Sb2Se3 (Pnma) was studied in r2SCAN (remark: a coarse k-mesh leaves it low), where its ε∞ equals 13.4. Experimentally, Sb2Se3 (Pnma) has an electronic permittivity of 13.7 (Sb2S3 type, single crystal, in the basal plane, 300 K, infrared reflectivity).